Simulation summary

A (111) slab of tetragonal RhIn3 in P42/mnm, tetragonal (half a layer of In termination above In) was studied in DFT (r2SCAN), where its outer atoms move out from slab middle (In) equals 0.05 Å.